Simulation summary

| crystal | space group | case | theory | result | measured |
|---|---|---|---|---|---|
| 2H-tin(IV) sulfide | P-3m1, No. 164 | - | PBE+D3(BJ) | lattice constant a 3.664 Å; lattice constant c 5.788 Å | a = 3.646, c = 5.88 Å (CdI2 type) |
| Si2CGe | Pmn2_1, No. 31 | Al on the Si site (Al_Si) (3-fold site), dopant: Al, 6.25% | PBEsol | lattice constant a 3.369 Å; lattice constant b 7.161 Å; lattice constant c 4.937 Å; mean distance from the doped site to its 3 nearest neighbours 2.061 Å; change in volume per atom 0.735 % | - |